{"formula": "CaMn4C3", "sg": "P4/mmm", "xc": "r²SCAN", "remark": "the magnetic order is undecided", "net magnetic moment [μB/atom]": 1.01}
{"formula": "Cu3FeGa4O9", "sg": "P-6m2", "xc": "r²SCAN+U", "net magnetic moment [μB/atom]": 0.00}
{"formula": "MgMn3O4", "sg": "P-43m", "xc": "r²SCAN", "net magnetic moment [μB/atom]": 0.00}
{"formula": "NbRh2NaO6", "sg": "Pnma", "xc": "r²SCAN+rVV10", "net magnetic moment [μB/atom]": 0.00}
{"formula": "HfNi2BaO6", "sg": "Pm", "xc": "r²SCAN+U", "remark": "the magnetic order is undecided", "net magnetic moment [μB/atom]": 0.00}
{"formula": "IrFe2V", "sg": "P4/mmm", "xc": "r²SCAN", "net magnetic moment [μB/atom]": 0.92}
{"formula": "h-lutetium manganite", "sg": "P6_3cm", "xc": "r²SCAN+U", "remark": "the magnetic order is undecided", "net magnetic moment [μB/atom]": 0.27}
{"formula": "Cr2VMgC2", "sg": "P6_3/mmc", "xc": "r²SCAN", "net magnetic moment [μB/atom]": 0.00}
{"formula": "Ru2MnTc2V3", "sg": "Fmmm", "xc": "r²SCAN+rVV10", "net magnetic moment [μB/atom]": 0.45}
{"formula": "Hf2S5", "sg": "Cmcm", "xc": "r²SCAN+rVV10", "net magnetic moment [μB/atom]": 0.00}
{"formula": "AlMn4Ti3", "sg": "Im-3m", "xc": "PBEsol", "net magnetic moment [μB/atom]": 0.51}
{"formula": "CaPdZn", "sg": "Pnma", "xc": "r²SCAN", "net magnetic moment [μB/atom]": 0.00}
{"formula": "Mo2Ta2Fe3O12", "sg": "P1", "xc": "r²SCAN+U", "net magnetic moment [μB/atom]": 0.42}
{"formula": "MoSn3O6", "sg": "Pc", "xc": "r²SCAN+rVV10", "net magnetic moment [μB/atom]": 0.00}
{"formula": "NbInO3", "sg": "Pm-3m", "xc": "r²SCAN", "net magnetic moment [μB/atom]": 0.00}
{"formula": "iron(II) molybdate", "sg": "P2_1", "xc": "r²SCAN+U", "net magnetic moment [μB/atom]": 0.17}
{"formula": "indium(III) selenide", "sg": "R3m", "xc": "r²SCANh", "net magnetic moment [μB/atom]": 0.00}
{"formula": "RePdP2", "sg": "Pnnm", "xc": "r²SCAN+rVV10", "net magnetic moment [μB/atom]": 0.00}
{"formula": "GaIn2MnTi4", "sg": "Pmmm", "xc": "r²SCAN", "net magnetic moment [μB/atom]": 0.00}
{"formula": "Ca3O2", "sg": "P6_3/mcm", "xc": "r²SCAN", "net magnetic moment [μB/atom]": 0.00}
{"formula": "NiHf4B", "sg": "P-6", "xc": "r²SCAN", "net magnetic moment [μB/atom]": 0.00}
{"formula": "Au2Cu3Ti", "sg": "Cmce", "xc": "r²SCAN", "net magnetic moment [μB/atom]": 0.00}
{"formula": "TlFeO(CO3)", "sg": "Pbca", "xc": "r²SCAN+U", "net magnetic moment [μB/atom]": 0.00}
{"formula": "Mg2Pd3Ti2O12", "sg": "C2/m", "xc": "r²SCAN+U", "net magnetic moment [μB/atom]": 0.00}